DFT results

According to DFT (LDA), InGaAsSb (R3m) (+3% equibiaxial strain in (0001)) has a N(E) within ~0.2 eV of EF of 0.104 states/eV per atom, a ΔE vs. the undeformed cell of 14.67 meV per atom and a mean in-plane stress (negative in compression) of 2.777 GPa. At the PET-OMat-S (machine-learned potential) level, ScBi2AlO6 (R3) (remark: without LO-TO splitting) shows a highest phonon wavenumber at q = 0 (without LO–TO splitting) of 671 1/cm. According to PW91, AgC6 (P6/mmm) has a N(E) within ~0.2 eV of EF of 0.129 states/eV per atom. According to DFT (PBEsol), ThLa (Pm-3m) (at the lattice parameters of ThDy) has a N(E) within ~0.2 eV of EF of 1.929 states/eV per atom and a mean Fermi velocity ⟨vF⟩ of 3.857 10⁵ m/s. At the MACE-MPA-0 (machine-learned potential) level, Sc2BiAlO6 (R3) shows an average volume per atom of 12.3 Å3/atom. At the PBE+SOC level, ordered InP0.5As0.5 (R-3m) shows a N(E) within ~0.2 eV of EF of 0.528 states/eV per atom and a mean Fermi velocity ⟨vF⟩ of 6.853 10⁵ m/s. At the DFT (LDA) level, Cs2SnBr3I3 (Fmm2) shows an average volume per atom of 36.3 Å3/atom. According to DFT (PBEsol), MgCd2ZnO4 (Pm) (remark: without LO-TO splitting) has a highest phonon wavenumber at q = 0 (without LO–TO splitting) of 552 1/cm. According to vdW-DF-cx, TaSbO5 (Cmcm) (remark: doubtful: it includes the strain energy of another functional's geometry) has a ΔHf of -1.74 eV atom⁻¹. According to DFT (PBE), NiCO3 (R-3c) (+1% biaxial strain in the (0001) plane, other dimensions held) has a magnetic moment per atom of 0.00 μB/atom. According to DFT (PBEsol), CoNiCu2 (Pmm2) has a N(E) within ~0.2 eV of EF of 1.061 states/eV per atom, a mean Fermi velocity ⟨vF⟩ of 2.461 10⁵ m/s, a near-EF spin polarization of -62.85 % and a highest spin magnetic moment among all atomic sites of 1.658 μB. At the DFT (PBE) level, PbSi3C4 (P3m1) (+0.75% uniaxial strain parallel to [11-20]) shows a mean transverse normal strain of -0.118 %. According to DFT (PBEsol), ZrSiC2 (P3m1) (remark: doubtful) has an effective mass of electrons of 0.23 m0. According to DFT (PBEsol), Sn2Si3C2Ge3 (R3m) (+1.2% biaxial strain in the (0001) plane) has a N(E) within ~0.2 eV of EF of 0.146 states/eV per atom, a ΔE vs. the undeformed cell of 2.752 meV per atom and a mean in-plane stress (negative in compression) of 1.979 GPa. According to DFT (PBE), In2GaAlN4 (P3m1) (P3m1 order with 30% unlike pairs) has an average volume per atom of 13.6 Å3/atom. At the LAK level, Ba2TiPbO6 (P4/mmm) (remark: doubtful: it includes the strain energy of another functional's geometry) shows a ΔHf of -2.67 eV atom⁻¹. At the SevenNet-0 (machine-learned potential) level, ordered GeS0.5Te0.5 (Cm) (+1% equibiaxial strain in (001)) shows a ΔE vs. the undeformed cell of 0.792 meV per atom and a mean in-plane stress (negative in compression) of 0.464 GPa. At the PET-OMAD-S (machine-learned potential) level, BaSrTi2O6 (Pm) (-3% uniaxial strain along [100]) shows a ΔE vs. the undeformed cell of 4.619 meV per atom and a uniaxial tensile stress (negative in compression) of -5.098 GPa. According to DFT (PBEsol), D022 TiAl3 (I4/mmm) has a density of 3.427 g/cc, a mean nearest-neighbor separation of 2.700 angstrom, a lattice parameter a of 3.819 angstrom, a c-axis length of 8.561 angstrom and an average of the 12 shortest interatomic distances from the Ti site of 2.812 angstrom. In experiments on TiAl3 (I4/mmm), the density is 3.4 g/cm³ and a = 3.85, c = 8.6 Å (TiAl3 type (DO22)). According to SevenNet-0 (machine-learned potential), V2RuCoSi2 (R-3m) has a B0 of 178 GPa. At the DFT (PBE) level, Fe2PtNi (Pmmm) shows a N(E) within ~0.2 eV of EF of 0.603 states/eV per atom, a mean Fermi velocity ⟨vF⟩ of 4.255 10⁵ m/s, a near-EF spin polarization of -41.47 % and a highest spin magnetic moment among all atomic sites of 2.694 μB. At the vdW-DF level, ordered Sn0.25Si0.75O2 (P2/m) shows an orientationally averaged effective hole mass (harmonic average) of 1.403 m0. According to DFT (PBEsol), D019 WCo3 (P63/mmc) has a ΔHf of -0.14 eV atom⁻¹. According to r2SCAN+rVV10, a sheet of TiBr2 has an EA of 4.26 eV. At the DFT (PBEsol) level, Zn3SSe2 (P3m1) (+0.5% uniaxial strain parallel to [1-100]) shows a computed direct band gap of 1.304 eV. According to DFT (PBE), Hf2TiN3 (Immm) (+0.8% equibiaxial strain in (001)) has a N(E) within ~0.2 eV of EF of 0.393 states/eV per atom, a ΔE vs. the undeformed cell of 2.226 meV per atom and a mean in-plane stress (negative in compression) of 4.124 GPa. According to GLLB-SC, cubic CsSnBr3 (Pm-3m) has an orientationally averaged effective hole mass (harmonic average) of 0.106 m0. At the DFT (LDA) level, ZrSn3O8 (P3m1) shows a computed bandgap energy of 1.98 eV. According to Tersoff (force field), ordered Ge0.75Si0.25 (R3m) (-2.25% equibiaxial strain in (0001)) has an average volume per atom of 21.2 Å3/atom. According to DFT (LDA), TiMoTe4 (P21/m) (+3% equibiaxial strain in (001), other strain components zero) has a computed bandgap energy of 0.00 eV. According to WC, Ge2Sb2Te5 (Cm) has a computed bandgap energy of 0.00 eV. When Ge2Sb2Te5 (phase not stated) is measured, the optical gap is 0.5 eV (polycrystal, optical absorption). At the vdW-DF-cx level, a sheet of MoSSe (+2% in-plane biaxial strain) shows an effective mass of electrons of 0.49 m0.